Simulation summary

formula  space group  method  remark  spin moment of Tm [μB]  experiment
hcp thulium  P6_3/mmc, No. 194  vdW-DF-cx  4f moments left out  0.00  ordered moment = 7 μB (hexagonal, for Tm, neutron diffraction)